Computed values

We ran r²SCAN-D4/SMD//B3LYP-D4 on Ge-Sn bond breaking by F⁻(aq) in GeSn modeled as a GeH2(OH)-SnH3 cluster (3 extra explicit H2O, [etchant] = 1 M, direct route, no adduct) (remark: this method missed its lab check; the change with temperature is unreliable) and found that its log10 k (Eyring, per bond, k in s⁻¹, 80 °C, 1 M etchant) is -4.3.

We ran ωB97M-V/C-PCM//B3LYP-D4 on the aqueous cleavage of the Si-C bond of SiF3-C≡CH (a cluster model of a low-k film, as made or after a plasma) by acid hydrolysis with H3O⁺ (explicit solvation by 3 further H2O, 1 mol dm⁻³ etchant, by an associative mechanism) (remark: this method missed its lab check; the change with temperature is unreliable; probably too high, as the hydronium must stay beside the bond) and found that its log10 k (Eyring, per bond, k in s⁻¹, 80 °C, 1 M etchant) is -9.9 and its log10 k (Eyring, per bond, k in s⁻¹, 160 °C, 1 M etchant) is -7.6.

We ran r²SCAN-D4/SMD//B3LYP-D4 on the Si(OH)3-H + H2SO5 reaction (Si–H oxidation, aqueous) (stepwise oxidation mechanism, with 3 additional explicit waters, etchant as a preformed complex at 1 M) (remark: this method missed its lab check; the change with temperature is unreliable) and found that its common logarithm of the transition-state theory (TST) rate per bond per second with 1 molar pre-associated etchant at 80 °C is 4.5 and its common logarithm of the transition-state theory (TST) rate per bond per second with 1 molar pre-associated etchant at 130 °C is 4.4.

When Si–Ge bond cleavage in Si(GeH3)(OH)2-GeH3 (a cluster model of SiGe) by HF in aqueous solution (cluster-continuum, 1 added explicit waters, etchant at 1 M, addition–elimination via an adduct) is calculated with LC-ωPBE-D3(BJ)/SMD//B3LYP-D4 (remark: this method missed its lab check; the change with temperature is unreliable; ωB97M-V's barriers for Ge and SiGe are far above those from measured etch rates), the log10 k (Eyring, per bond, k in s⁻¹, 80 °C, 1 M etchant) is -2.2.

We ran PBE0-D3(BJ)/SMD//B3LYP-D4 on the aqueous cleavage of the Ti-O bond of Ti(OSiH3)2(OH)-OSiH3 (a cluster model of a silicate of Ti) by acid hydrolysis with H3O⁺ (3 further explicit waters, etchant at 1 mol/L, hydrolysis) (remark: this method missed its lab check; the change with temperature is unreliable; the metal has fewer neighbors than in many solids, so may react far more easily than its film; the metal may hold too few waters; ωB97M-V's barriers on metals are below measured ones; forms with a further bridge, which can be much lower, were left out) and found that its log10 k (Eyring, per bond, k in s⁻¹, 80 °C, 1 M etchant) is 2.4 and its log10 k (Eyring, per bond, k in s⁻¹, 160 °C, 1 M etchant) is 2.2.

We ran PBE0-D3(BJ)/SMD//B3LYP-D4 on the aqueous cleavage of the Ga-O bond of Ga(OH)2(H2O)-OZn(OH)(H2O)2 (a cluster model of an oxide of In, Ga, Zn or Sn, such as IGZO or ITO) by water (neat H₂O, hydrolytic route, 3 added explicit H₂O) (remark: this method missed its lab check; the change with temperature is unreliable; the metal has fewer neighbors than in many solids, so may react far more easily than its film; the metal may hold too few waters; ωB97M-V's barriers on metals are below measured ones; forms with a further bridge, which can be much lower, were left out) and found that its log10 of the pseudo-first-order Eyring rate constant per bond in s⁻¹ at 80 °C in pure water is 5.9 and its log10 of the pseudo-first-order Eyring rate constant per bond in s⁻¹ at 160 °C in pure water is 6.0.

When cleavage of the Si–O bond in Si(CH3)(OH)2-OSiH3, a molecular model of low-k organosilicate glass, by the HF2⁻ ion in water (no additional explicit H2O molecules, 1 mol/L etchant, associative route) is calculated with LC-ωPBE-D3(BJ)/SMD//B3LYP-D4 (remark: this method missed its lab check; the change with temperature is unreliable; with so few waters the barrier may be far off), the log10 k (Eyring, per bond, k in s⁻¹, 80 °C, 1 M etchant) is 4.6.

When aqueous H2O2 oxidation of Si–H in Si(SiH3)F2-H with HCl present, a cluster model of Si (stepwise oxidation mechanism, with 3 additional explicit waters, etchant as a preformed complex at 1 M) is calculated with DLPNO-CCSD(T)/CBS//B3LYP-D4 plus ωB97M-V/SMD solvation (remark: this method missed its lab check; the change with temperature is unreliable), the common logarithm of the transition-state theory (TST) rate per bond per second with 1 molar pre-associated etchant at 80 °C is -3.5.

We ran LC-ωPBE-D3(BJ)/SMD//B3LYP-D4 on the aqueous cleavage of the Y-O bond of YCl2(H2O)-OY(OH)2(H2O) (a cluster model of Y2O3) by F⁻ (3 further explicit waters, etchant at 1 mol/L, a path on which the metal first binds the new group) (remark: this method missed its lab check; the change with temperature is unreliable; the metal has fewer neighbors than in many solids, so may react far more easily than its film; the metal may hold too few waters; ωB97M-V's barriers on metals are below measured ones; forms with a further bridge, which can be much lower, were left out) and found that its log10 k (Eyring, per bond, k in s⁻¹, 80 °C, 1 M etchant) is 5.1.

When the aqueous cleavage of the Si-N bond of SiF3-NHSiH3 (a cluster model of silicon nitride) by OH⁻ (2 further explicit waters, etchant at 1 mol/L, associative path) is calculated with r²SCAN-D4/SMD//B3LYP-D4 (remark: this method missed its lab check; the change with temperature is unreliable; ωB97M-V's Si-N barriers are far below those from measured etch rates), the log10 k (Eyring, per bond, k in s⁻¹, 80 °C, 1 M etchant) is 5.5.

We ran DLPNO-CCSD(T)/CBS//B3LYP-D4 plus ωB97M-V/SMD solvation on Si-Ge bond breaking by HF2⁻(aq) in SiGe modeled as a SiH2(GeH3)-GeH3 cluster (no additional explicit H2O molecules, 1 mol/L etchant, associative route) (remark: this method missed its lab check; the change with temperature is unreliable; with so few waters the barrier may be far off; ωB97M-V's barriers for Ge and SiGe are far above those from measured etch rates) and found that its log10 k (Eyring, per bond, k in s⁻¹, 80 °C, 1 M etchant) is 2.7.

When wet-chemical Ge-Si bond oxidation in SiGe (GeH(SiH3)2-SiH3 cluster) by aqueous H2O2 containing HF (stepwise oxidation mechanism, with 3 additional explicit waters, etchant as a preformed complex at 1 M) is calculated with PBE0-D3(BJ)/SMD//B3LYP-D4 (remark: this method missed its lab check; the change with temperature is unreliable; ωB97M-V's barriers for Ge and SiGe are far above those from measured etch rates), the common logarithm of the transition-state theory (TST) rate per bond per second with 1 molar pre-associated etchant at 80 °C is -5.4.

We ran DLPNO-CCSD(T)/CBS//B3LYP-D4 plus ωB97M-V/SMD solvation on the aqueous oxidation of the Si-Si bond of SiH(OH)-SiH2 in the ring SiH(OH)(SiH2)3 (a cluster model of amorphous silicon) by HO2⁻ (3 more waters included explicitly, 1 mol dm⁻³ etchant, oxidation proceeds stepwise) (remark: this method missed its lab check; the change with temperature is unreliable) and found that its log10 k (Eyring, per bond, k in s⁻¹, 80 °C, 1 M etchant) is 8.5.

We ran r²SCAN-D4/SMD//B3LYP-D4 on the aqueous cleavage of the Si-Si bond of Si(OH)2-Si on an edge of a ten-atom cage cut from silicon and capped with H, as on a (100) face (a cluster model of silicon) by water (helped by H3PO4) (3 further explicit waters, etchant at 1 mol/L, associative path) (remark: this method missed its lab check; the change with temperature is unreliable) and found that its log10 k (Eyring, per bond, k in s⁻¹, 80 °C, 1 M etchant) is -0.3 and its log10 k (Eyring, per bond, k in s⁻¹, 160 °C, 1 M etchant) is 0.0.

When the aqueous cleavage of the Si-O bond of Si(OH)2-O in the ring Si(OH)2O(SiH2O) (a cluster model of strained SiO2) by F⁻ with NH4⁺ (reactants plus 3 explicit H2O, preformed etchant complex conc. 1 M, associative mechanism) is calculated with r²SCAN-D4/SMD//B3LYP-D4 (remark: this method missed its lab check; the change with temperature is unreliable), the common logarithm of the transition-state theory (TST) rate per bond per second with 1 molar pre-associated etchant at 80 °C is 9.3.

When hydrolysis of Si(CH2Cl)(CH3)2-OSiH3 at the Si-O bond by H2O in water (cluster model of a silylated oxide or low-k film) (3 additional explicit water molecules, pure water, associative mechanism) is calculated with PBE0-D3(BJ)/SMD//B3LYP-D4 (remark: this method missed its lab check; the change with temperature is unreliable), the log10 of the pseudo-first-order Eyring rate constant per bond in s⁻¹ at 80 °C in pure water is -7.6 and the log10 of the pseudo-first-order Eyring rate constant per bond in s⁻¹ at 160 °C in pure water is -5.6.

We ran PBE0-D3(BJ)/SMD//B3LYP-D4 on the Si-N bond-breaking reaction in wet etching of silicon nitride by aqueous H3PO4 plus H3O⁺ (cluster model Si(NHSiH3)2(OH)-NHSiH3) (reactants plus 3 explicit H2O, preformed etchant complex conc. 1 M, associative mechanism) (remark: this method missed its lab check; the change with temperature is unreliable; ωB97M-V's Si-N barriers are far below those from measured etch rates) and found that its common logarithm of the transition-state theory (TST) rate per bond per second with 1 molar pre-associated etchant at 80 °C is 4.4 and its common logarithm of the transition-state theory (TST) rate per bond per second with 1 molar pre-associated etchant at 160 °C is 4.0.

When Y–O bond cleavage in Y(OH)F(H2O)-OY(OH)2(H2O) (a cluster model of Y2O3) by HF in aqueous solution (with 3 extra explicit water molecules and 1 M etchant, route where the new group first attaches to the metal) is calculated with ωB97M-V/C-PCM//B3LYP-D4 (remark: this method missed its lab check; the change with temperature is unreliable; the metal has fewer neighbors than in many solids, so may react far more easily than its film; the metal may hold too few waters; ωB97M-V's barriers on metals are below measured ones; forms with a further bridge, which can be much lower, were left out), the log10 k (Eyring, per bond, k in s⁻¹, 80 °C, 1 M etchant) is 5.5.

When Ga–As bond cleavage in Ga(OH)2(H2O)-AsH2 (a cluster model of GaAs) by HCl in aqueous solution (with 3 extra waters treated explicitly, 1 mol L⁻¹ preassembled etchant, metal first coordinates the incoming group) is calculated with ωB97M-V/C-PCM//B3LYP-D4 (remark: this method missed its lab check; the change with temperature is unreliable; the metal has fewer neighbors than in many solids, so may react far more easily than its film; the metal may hold too few waters; ωB97M-V's barriers on metals are below measured ones), the common logarithm of the transition-state theory (TST) rate per bond per second with 1 molar pre-associated etchant at 80 °C is -1.2.

We ran LC-ωPBE-D3(BJ)/SMD//B3LYP-D4 on the H2PO4⁻-induced splitting of the Si–N bond of the water-solvated silicon nitride cluster Si(NH2)F2-NHSiH3 (explicit solvation by 3 further H2O, 1 mol dm⁻³ etchant, by an associative mechanism) (remark: this method missed its lab check; the change with temperature is unreliable; probably overstates the barrier, as another protonated group would leave first; ωB97M-V's Si-N barriers are far below those from measured etch rates) and found that its log10 k (Eyring, per bond, k in s⁻¹, 80 °C, 1 M etchant) is 6.9 and its log10 k (Eyring, per bond, k in s⁻¹, 160 °C, 1 M etchant) is 6.4.

When breaking of the Si–N bond in the SiCN model compound Si(CH3)2(NH2)-NHSiH3 by HF combined with HCl under aqueous conditions (reactants plus 3 explicit H2O, preformed etchant complex conc. 1 M, associative mechanism) is calculated with r²SCAN-D4/SMD//B3LYP-D4 (remark: this method missed its lab check; the change with temperature is unreliable; ωB97M-V's Si-N barriers are far below those from measured etch rates), the common logarithm of the transition-state theory (TST) rate per bond per second with 1 molar pre-associated etchant at 80 °C is 7.8.

We ran PBE0-D3(BJ)/SMD//B3LYP-D4 on Si–Br bond scission via acid hydrolysis with H3O⁺(aq) in the post-halogen-etch silicon model cluster Si(SiH3)3–Br (cluster-continuum, 1 added explicit waters, etchant at 1 M, addition–elimination via an adduct) (remark: this method missed its lab check; the change with temperature is unreliable; rough, as its top isn't a saddle; with so few waters the barrier may be far off) and found that its log10 k (Eyring, per bond, k in s⁻¹, 80 °C, 1 M etchant) is -6.6 and its log10 k (Eyring, per bond, k in s⁻¹, 160 °C, 1 M etchant) is -4.4.

We ran ωB97M-V/C-PCM//B3LYP-D4 on the aqueous oxidation of the Si-Si bond of Si(BH3⁻)(SiH3)(OH)-SiH3 (a cluster model of silicon with boron) by peracetic acid (microsolvated by 3 additional waters, 1 mol/L etchant, concerted oxidation) (remark: this method missed its lab check; the change with temperature is unreliable) and found that its log10 k (Eyring, per bond, k in s⁻¹, 80 °C, 1 M etchant) is -2.7.

We ran LC-ωPBE-D3(BJ)/SMD//B3LYP-D4 on the breaking of the In-O bond by aqueous F⁻ in indium silicate modeled as the cluster In(OH)2(H2O)-OSi(OH)3 (with 3 extra explicit water molecules and 1 M etchant, route where the new group first attaches to the metal) (remark: this method missed its lab check; the change with temperature is unreliable; the metal has fewer neighbors than in many solids, so may react far more easily than its film; the metal may hold too few waters; ωB97M-V's barriers on metals are below measured ones; forms with a further bridge, which can be much lower, were left out) and found that its log10 k (Eyring, per bond, k in s⁻¹, 80 °C, 1 M etchant) is 8.8.